DFT-r2SCAN run on SrNbIr₂Al (I4̄m2) finished: resistivity from phonons at 300 K (in the basal plane) = 57.57 μΩ cm, resistivity from phonons at 300 K (along c) = 65.29 μΩ cm, electron-phonon coupling constant λ = 0.511, electrons' mean free path at 300 K = 3.241 nm
DFT-r2SCAN run on ZrO (P-62m), on the lattice of TiO (remark: doubtful) finished: resistivity from phonons at 300 K (in the basal plane) = 9.896 μΩ cm, resistivity from phonons at 300 K (along c) = 14.16 μΩ cm, electron-phonon coupling constant λ = 0.062, electrons' mean free path at 300 K = 79.86 nm
DFT-r2SCAN run on Y₂S (P4/nmm) finished: resistivity from phonons at 300 K (in the basal plane) = 55.52 μΩ cm, resistivity from phonons at 300 K (along c) = 62.25 μΩ cm, electron-phonon coupling constant λ = 0.328, electrons' mean free path at 300 K = 5.067 nm
DFT-PBEsol run on LaNiZn₄ (P6̄m2) finished: resistivity from phonons at 300 K (in the basal plane) = 35.35 μΩ cm, resistivity from phonons at 300 K (along c) = 25.12 μΩ cm, electron-phonon coupling constant λ = 0.540, electrons' mean free path at 300 K = 4.599 nm
DFT-r2SCAN run on HfVN2 (P-6) finished: resistivity from phonons at 300 K (in the basal plane) = 70.67 μΩ cm, resistivity from phonons at 300 K (along c) = 116.3 μΩ cm, electron-phonon coupling constant λ = 0.629, electrons' mean free path at 300 K = 1.754 nm
DFT-PBEsol run on Sc₆Al₂CN (Fm3̄m), uniaxial [111] strain of +2.4% finished: resistivity from phonons at 300 K (in the basal plane) = 22.95 μΩ cm, resistivity from phonons at 300 K (along c) = 22.83 μΩ cm, electron-phonon coupling constant λ = 0.107, electrons' mean free path at 300 K = 13.88 nm
DFT-r2SCAN run on Ti₂ZnSn (I4/mmm) finished: resistivity from phonons at 300 K (in the basal plane) = 17.08 μΩ cm, resistivity from phonons at 300 K (along c) = 32.58 μΩ cm, electron-phonon coupling constant λ = 0.303, electrons' mean free path at 300 K = 6.480 nm
DFT-PBEsol run on Zr₂Nb₂Zn (I4/mmm) finished: resistivity from phonons at 300 K (in the basal plane) = 31.84 μΩ cm, resistivity from phonons at 300 K (along c) = 96.18 μΩ cm, electron-phonon coupling constant λ = 0.848, electrons' mean free path at 300 K = 2.472 nm
DFT-PBEsol run on TiRh₃ (P6₃/mmc) finished: resistivity from phonons at 300 K (in the basal plane) = 22.40 μΩ cm, resistivity from phonons at 300 K (along c) = 15.14 μΩ cm, electron-phonon coupling constant λ = 0.493, electrons' mean free path at 300 K = 5.660 nm
DFT-r2SCAN run on Ta₂RhPd (P4/mmm) finished: resistivity from phonons at 300 K (in the basal plane) = 20.69 μΩ cm, resistivity from phonons at 300 K (along c) = 20.30 μΩ cm, electron-phonon coupling constant λ = 0.699, electrons' mean free path at 300 K = 4.301 nm
DFT-PBEsol run on Sc₂LaSi₆ (P6/mmm) (remark: doubtful) finished: resistivity from phonons at 300 K (in the basal plane) = 47.56 μΩ cm, resistivity from phonons at 300 K (along c) = 47.90 μΩ cm, electron-phonon coupling constant λ = 1.021, electrons' mean free path at 300 K = 2.989 nm
DFT-r2SCAN run on Mg₂Pd₃Sn₂ (R3m) finished: resistivity from phonons at 300 K (in the basal plane) = 11.38 μΩ cm, resistivity from phonons at 300 K (along c) = 15.93 μΩ cm, electron-phonon coupling constant λ = 0.403, electrons' mean free path at 300 K = 11.01 nm
DFT-PBEsol run on IrCu₂Zn (I4/mmm), lattice fixed to that of IrRh₂Zn finished: resistivity from phonons at 300 K (in the basal plane) = 14.16 μΩ cm, resistivity from phonons at 300 K (along c) = 16.46 μΩ cm, electron-phonon coupling constant λ = 0.252, electrons' mean free path at 300 K = 8.009 nm
DFT-r2SCAN run on Ta₂Rh (I4/mcm) finished: resistivity from phonons at 300 K (in the basal plane) = 70.01 μΩ cm, resistivity from phonons at 300 K (along c) = 54.48 μΩ cm, electron-phonon coupling constant λ = 0.571, electrons' mean free path at 300 K = 2.573 nm
DFT-r2SCAN run on Zr₂TiZn (P4₂/mmc), lattice fixed to that of Zr₂TiAu finished: resistivity from phonons at 300 K (in the basal plane) = 52.57 μΩ cm, resistivity from phonons at 300 K (along c) = 65.17 μΩ cm, electron-phonon coupling constant λ = 0.590, electrons' mean free path at 300 K = 3.517 nm
DFT-r2SCAN run on RhNi₂Zn₃ (P4/mmm) finished: resistivity from phonons at 300 K (in the basal plane) = 6.028 μΩ cm, resistivity from phonons at 300 K (along c) = 8.146 μΩ cm, electron-phonon coupling constant λ = 0.124, electrons' mean free path at 300 K = 23.02 nm
DFT-PBEsol run on BaAl₂Ga₂ (I4/mmm) finished: resistivity from phonons at 300 K (in the basal plane) = 22.14 μΩ cm, resistivity from phonons at 300 K (along c) = 48.00 μΩ cm, electron-phonon coupling constant λ = 0.365, electrons' mean free path at 300 K = 9.259 nm
DFT-r2SCAN run on BaSrCu₂ (P4/mmm), lattice fixed to that of BaSrZn₂ finished: resistivity from phonons at 300 K (in the basal plane) = 56.00 μΩ cm, resistivity from phonons at 300 K (along c) = 55.55 μΩ cm, electron-phonon coupling constant λ = 0.836, electrons' mean free path at 300 K = 2.876 nm
DFT-r2SCAN run on ZnAl₄Si (I4₁/amd) finished: resistivity from phonons at 300 K (in the basal plane) = 13.47 μΩ cm, resistivity from phonons at 300 K (along c) = 15.29 μΩ cm, electron-phonon coupling constant λ = 0.652, electrons' mean free path at 300 K = 7.882 nm
DFT-PBEsol run on HfV₂N₃ (P6̄m2) finished: resistivity from phonons at 300 K (in the basal plane) = 22.45 μΩ cm, resistivity from phonons at 300 K (along c) = 154.4 μΩ cm, electron-phonon coupling constant λ = 0.244, electrons' mean free path at 300 K = 6.711 nm
DFT-r2SCAN run on Ti₃MoRh₂ (P4/mmm), lattice fixed to that of Ti₃MoCu₂ finished: resistivity from phonons at 300 K (in the basal plane) = 19.84 μΩ cm, resistivity from phonons at 300 K (along c) = 33.70 μΩ cm, electron-phonon coupling constant λ = 0.423, electrons' mean free path at 300 K = 6.101 nm
DFT-r2SCAN run on Zr₃Nb₃Ir₂ (R32), lattice fixed to that of Ti₃Nb₃Ir₂ finished: resistivity from phonons at 300 K (in the basal plane) = 26.99 μΩ cm, resistivity from phonons at 300 K (along c) = 26.18 μΩ cm, electron-phonon coupling constant λ = 0.452, electrons' mean free path at 300 K = 4.675 nm
DFT-r2SCAN run on SrPt₂Al (R3̄m) finished: resistivity from phonons at 300 K (in the basal plane) = 9.409 μΩ cm, resistivity from phonons at 300 K (along c) = 42.87 μΩ cm, electron-phonon coupling constant λ = 0.298, electrons' mean free path at 300 K = 12.47 nm
DFT-r2SCAN run on Y₂CuTe (R3m) finished: resistivity from phonons at 300 K (in the basal plane) = 108.4 μΩ cm, resistivity from phonons at 300 K (along c) = 91.46 μΩ cm, electron-phonon coupling constant λ = 0.673, electrons' mean free path at 300 K = 2.271 nm